Computed values

AgInSi2As4 (I-4) / r²SCAN+rVV10 / volume 23.3 Å³ per atom
(100)-oriented cuprous oxide surface (No. 12) / r²SCAN+U+rVV10 (remark: may be polar) / surface energy 1.12 J/m²
ordered Hg$_{0.75}$Zn$_{0.25}$F (No. 14) / HSE06 / theoretical least direct gap 2.48 eV
FeNi$_3$ (No. 123) / r²SCAN / density 8.88 g/cm³ / energy above competing phases 86 meV/atom / cohesive energy 4.70 eV/atom / states at Fermi level 1.15 per eV per atom
La$_3$RuIr$_2$In$_3$ (No. 189) / r²SCAN / formation energy -0.66 eV per atom
Ba$_4$C$_{26}$F$_5$ (No. 174) / r²SCAN / formation energy -0.92 eV per atom
Tl$_2$Zn$_3$F$_8$ (No. 12) / r²SCAN / shear modulus 11 GPa / Young's modulus 31 GPa
AuVO$_3$ (No. 63) / r²SCAN / density 6.05 g/cm³ / energy above competing phases 29 meV/atom / cohesive energy 5.05 eV/atom
NiBe$_3$ (No. 225) / HSE06 / theoretical band gap 0.00 eV
LaAsTe (No. 62) / HSE06 / theoretical least direct gap 0.47 eV / theoretical band gap with spin-orbit coupling 0.39 eV
MnTi$_4$O$_{10}$ (No. 88) / r²SCAN / magnetic moment 0.00 μB per atom
Dy3InSe6 (Pnnm) / the study of doping limits (r²SCAN, against HSE06's band edges) / n-type doping limit below the conduction-band bottom 0.12 eV